Simulation summary

formula	method	remark	thermochemical threshold energy at 0 K [eV]
gas-phase reaction e + InHFCl → InHF + Cl⁺ + 2e	CCSD(T)//ωB97X-D3(BJ)	not checked against measurements	16.81